First-principles data

Compound & System & Theory & Bader net atomic charge on the reacting V atom, transition state [e] & Bader net atomic charge on the reacting O atom, transition state [e] & Bader net atomic charge on the reacting H atom, transition state [e] \\
\hline
hydroxylated α-cristobalite SiO$_{2}$(101) with 4.9 single silanols per nm² & reaction O-VO(OiPr)2* + H → O-VO(OiPr)* + iPrOH (ligand's removal by a hydrogen atom; following O-H* + VO(OiPr)3 → O-VO(OiPr)2* + iPrOH; the grafted V is bonded to one O of the surface), 1.63 nm² slab cell & r2SCAN+rVV10 & 2.23 & -1.03 & 0.04 \\